DFT results

Within PBEsol, layered hexagonal (held flat) GaN with Mg on 8.33% of the cation sites and Sn on 8.33% of the cation sites (stress-free, one quasi-random Ga40Mg4Sn4N48 cell) (remark: the same calculation in HSE06 missed its lab check) is found to have a theoretical VBM–CBM gap (counting any defect levels) of 0.91 eV.
Within HSE06 on r2SCAN+rVV10 geometries, Be/Zr co-doped rocksalt AlN with 16.7% Be and 16.7% Zr on the cation sites (stress-free, one quasi-random Al32Be8Zr8N48 cell) (remark: this method missed its lab check) is found to have a theoretical VBM–CBM gap (counting any defect levels) of 2.89 eV.
Within HSE06 on r2SCAN+rVV10 geometries, cubic (B1) AlN with 2.08% cation-site Ca and 2.08% anion-site O substitution (stress-free, one quasi-random Al47CaN47O cell) (remark: this method missed its lab check) is found to have a theoretical VBM–CBM gap (counting any defect levels) of 5.86 eV.
wurtzite Al0.67Sc0.33N with Ca on 2.08% of the cation sites and Ti on 2.08% of the cation sites (stress-free, one quasi-random Al30Sc16TiCaN48 cell, uniform polarization reversal through the layered hexagonal structure) was studied in HSE06 on r2SCAN+rVV10 geometries, where its theoretical VBM–CBM gap (at the transition state) equals 2.83 eV.
Within LDA, tetragonal Hf0.75Zr0.25O2 in P42/nmc with non-compensating O vacancies at 6.25% of the O sites (stress-free, one quasi-random Hf24Zr8O60 cell) (remark: not checked against measurements) is found to have a theoretical VBM–CBM gap (counting any defect levels) of 0.53 eV.
wurtzite GaN with Mg on 12.5% of the cation sites and Ge on 12.5% of the cation sites (stress-free, one quasi-random Ga36Mg6Ge6N48 cell) was studied in HSE06 on r2SCAN+rVV10 geometries (remark: this method missed its lab check), where its theoretical VBM–CBM gap (counting any defect levels) equals 2.59 eV.
perovskite-type BaZrO3 in which cerium replaces 1 of the zirconium atoms in 8 formula units (stress-free, space group R-3) was studied in LDA (remark: not checked against measurements), where its theoretical VBM–CBM gap equals 2.55 eV.
ZB AlN containing 8.33% magnesium and 8.33% germanium (cation basis) (stress-free, one quasi-random Al40Mg4Ge4N48 cell) was studied in r²SCAN (remark: the same calculation in HSE06 missed its lab check), where its theoretical VBM–CBM gap (counting any defect levels) equals 2.99 eV.
Within LDA, a bilayer of GaSe-type Ga2SSe (S-Ga-Ga-Se from the bottom) on GaSe in AbbA BccB stacking (sites lettered from the bottom, anions in capitals, strained to a common lattice) (remark: not checked against measurements) is found to have a theoretical VBM–CBM gap of 1.60 eV.
Within rev-vdW-DF2, a HfS2 monolayer on a polar single-layer CuInP2Se6 substrate (√3×√3 on 1×1 cells, rotated by 30°, the polar layer strained to fit, the polar layer's dipole away from HfS2, which lies on its side without the Cu) (remark: not checked against measurements) is found to have a theoretical VBM–CBM gap of 0.39 eV.
an α-In2Se3-type monolayer of Ga2S2Se (S-Ga-S-Ga-Se from the bottom) (the polar form is the one with its fourfold metal below, in the reversed form with its fourfold metal above, on the polar form's lattice) was studied in LDA (remark: not checked against measurements), where its theoretical VBM–CBM gap equals 1.81 eV.
antipolar orthorhombic (Pbca) ZrO2 with K on 6.25% of the cation sites and compensating vacancies on 4.69% of the O sites (stress-free, one quasi-random Zr30K2O61 cell) was studied in HSE06 on r2SCAN+rVV10 geometries (remark: not checked against measurements), where its theoretical VBM–CBM gap (counting any defect levels) equals 5.20 eV.
a bilayer of GaSe-type GaInTe2 (Te-Ga-In-Te from the bottom) in AbbA CbbC stacking (sites lettered from the bottom, anions in capitals) was studied in rev-vdW-DF2 with spin-orbit coupling (remark: not checked against measurements), where its theoretical VBM–CBM gap equals 0.64 eV.
Within DD-PBE0 on r2SCAN+rVV10 geometries, perovskite BaTiO3 with 2 Ba replaced by Sr and 2 Ti by Hf in a supercell of 8 formula units (one quasi-random cell, stress-free, space group Cm) (remark: not checked against measurements) is found to have a theoretical VBM–CBM gap of 4.10 eV.
ZB Al0.75Sc0.25N containing 2.08% zinc and 2.08% zirconium (cation basis) (stress-free, one quasi-random Al34Sc12ZrZnN48 cell) was studied in r2SCAN+rVV10 (remark: the same calculation in HSE06 missed its lab check), where its theoretical VBM–CBM gap (counting any defect levels) equals 2.78 eV.
Within HSE06 on r2SCAN+rVV10 geometries, ZB ZnO containing 4.17% sodium and 4.17% aluminum (cation basis) (stress-free, one quasi-random Zn44Na2Al2O48 cell) (remark: this method missed its lab check) is found to have a theoretical VBM–CBM gap (counting any defect levels) of 2.13 eV.